{"compound": "gaseous VCl3(SMe)⁺", "system": "singlet, cation of: trichloro(methanethiolato)vanadium", "method": "ωB97X-D3(BJ)", "shortest V-Cl distance (center to ligand) [Å]": 2.047, "longest V-Cl distance (center to ligand) [Å]": 2.069, "V-S distance [Å]": 2.097, "smallest Cl-V-Cl angle [degrees]": 109, "largest Cl-V-Cl angle [degrees]": 114, "smallest Cl-V-S angle [degrees]": 105}